Calculations on CsCl-type VMn with r2SCAN meta-GGA yield a bulk modulus B_0 of 91 GPa.
With r²SCAN+rVV10, we obtain for Ca1 Rb1 Sb1 in P4/nmm a bulk modulus B_0 of 21 GPa.
With r2SCAN meta-GGA, we obtain for CsK4BaMg8Ga8(NO)F48·2H2O in P1 a net magnetization of 0.0 μB/atom.
Calculations on Co1 Mg1 O3 Pd1 in Cm with r²SCAN+U yield a formation energy per atom of -1.5 eV atom⁻¹.
Calculations on InGeSi in Cmcm with r2SCAN meta-GGA yield a theoretical band gap of 0.0 eV.
Calculations on O10 Rh3 V2 in P21/c with r2SCAN meta-GGA (remark: the magnetic order is undecided) yield a net magnetization of 0.1 μB/atom.
Calculations on Cu2 Mo2 Te5 in P-3 with r²SCAN+rVV10 yield a volumetric mass density of 7.39 g/cc, a ΔE vs. competing phases of 48 meV per atom, an atomization energy per atom of 3.82 eV atom⁻¹ and a density of states at the Fermi level of 0.10 per eV per atom.
Calculations on C2 N7 Nb1 Ta2 Zr6 in P63mc with r2SCAN meta-GGA yield a ΔE vs. competing phases of 36 meV per atom and a density of states at the Fermi level of 0.22 per eV per atom.
With r2SCAN meta-GGA, we obtain for NbBO4 in I41/amd a theoretical band gap of 3.1 eV.
Calculations on perovskite MnVO3 in Pnma with r²SCAN+U yield a volumetric mass density of 5.11 g/cc and a ΔE vs. competing phases of 57 meV per atom.
Calculations on Co2SiO4 in Fddd with r2SCAN meta-GGA yield a theoretical band gap of 1.6 eV.
With r2SCAN meta-GGA, we obtain for Be1 Mg2 O3 in Pmn21 a net magnetization of 0.0 μB/atom.